{"formula": "Al1 Co1 O12 Sc6", "sg": "#148", "xc": "r2SCAN", "shear modulus [GPa]": 91, "Young's modulus [GPa]": 237}
{"formula": "Si1 Tc2 V1", "sg": "#123", "xc": "PBEsol", "volume [Å³ per atom]": 13.0}